{"compound": "F6NaTlZn2", "space_group": "Pmm2, no. 25", "system": "under an applied pressure of 7.5 GPa", "method": "SCAN", "remark": "doubtful", "hole effective mass (harmonic mean over directions) [m_e]": 1.232}